Simulation summary

Crystal & Symmetry & System & Method & Remark & Result \\
\hline
Pt2Al3 & P-3m1 & +2.4% uniaxial strain along [0001] & rMS-RPBEl & - & DOS within ~0.2 eV of E_F 0.170 states/eV per atom; ΔE vs. the undeformed cell 7.107 meV/atom; applied uniaxial stress (σ > 0 for tension) 5.799 GPa \\
Ti2Te & P63/mmc & - & r2SCAN+SOC & - & DOS within ~0.2 eV of E_F 0.715 states/eV per atom \\
ZrPd & P4/nmm & on the lattice of NbPd & DFT-PBEsol & - & DOS within ~0.2 eV of E_F 0.776 states/eV per atom; Hill shear modulus 63.59 GPa; Young's modulus E in the Hill approximation 173.7 GPa; elastic stiffness constant C11 249.8 GPa; elastic stiffness constant C12 218.3 GPa; elastic stiffness constant C13 170.5 GPa \\
ErMoN2 & R-3m & - & DFT-PBEsol & not the ground state & DOS within ~0.2 eV of E_F 2.713 states/eV per atom; ⟨v_F⟩ 0.652 10⁵ m/s; spin polarization near the Fermi level -89.53 %; largest atomic spin magnetic moment 2.494 Bohr magnetons \\
Sc4IrCo3 & P4/mmm & - & DFT (LDA) & doubtful: the average over energy may be far from the value at the Fermi level itself, and can even change the other way & DOS within ~0.2 eV of E_F 0.441 states/eV per atom \\
CsRbNbCl4Br2 & I-4m2 & +3% uniaxial strain along [001], other dimensions held & DFT (LDA) & - & DOS within ~0.2 eV of E_F 1.204 states/eV per atom \\
Ca2CuGa3Al4 & P-4m2 & - & hybrid DFT (HSE06) & - & DOS within ~0.2 eV of E_F 0.183 states/eV per atom; Hill shear modulus 41.68 GPa; Young's modulus E in the Hill approximation 103.2 GPa; elastic stiffness constant C11 116.2 GPa; elastic stiffness constant C12 40.77 GPa; elastic stiffness constant C13 31.31 GPa \\
PdCo2PtSn2 & P3m1 & on the lattice of PdCo2PtGe2 & DFT (r2SCAN) & - & DOS within ~0.2 eV of E_F 0.622 states/eV per atom; elastic stiffness constant C11 457.9 GPa; elastic stiffness constant C12 294.1 GPa; elastic stiffness constant C13 230.4 GPa; elastic stiffness constant C33 219.1 GPa; elastic stiffness constant C44 68.82 GPa \\
NpCuNO & P4/nmm & - & PBEsol+SOC & - & DOS within ~0.2 eV of E_F 1.421 states/eV per atom; largest atomic spin magnetic moment 2.778 Bohr magnetons; maximum absolute local orbital moment 2.395 Bohr magnetons \\
CuHfN2 & I41/amd & - & DFT-PBEsol & - & DOS within ~0.2 eV of E_F 0.418 states/eV per atom \\
Ba4Mg3Zn & P4/mmm & - & hybrid DFT (HSE06) & - & DOS within ~0.2 eV of E_F 0.787 states/eV per atom; Hill shear modulus 12.79 GPa; Young's modulus E in the Hill approximation 30.65 GPa; elastic stiffness constant C11 28.25 GPa; elastic stiffness constant C12 9.96 GPa; elastic stiffness constant C13 11.96 GPa \\
TiGa7 & Fm-3m & -0.5% equibiaxial strain in (001) & DFT-PBEsol & - & DOS within ~0.2 eV of E_F 0.525 states/eV per atom; ΔE vs. the undeformed cell 0.349 meV/atom; mean in-plane stress σ_∥ (positive = tensile) -0.538 GPa \\
scandium phosphide & P-6m2 & - & DFT (r2SCAN) & - & DOS within ~0.2 eV of E_F 0.102 states/eV per atom; energy relative to the NiAs-type phase 231.3 meV/atom \\
ZrAu4 & I4/m & - & optB86b-vdW & - & DOS within ~0.2 eV of E_F 0.389 states/eV per atom \\
Mg4Pt2Ag & R-3m & - & SCAN & - & DOS within ~0.2 eV of E_F 0.339 states/eV per atom \\
BeCu3O4 & P-43m & - & hybrid DFT (HSE06) & - & DOS within ~0.2 eV of E_F 0.451 states/eV per atom \\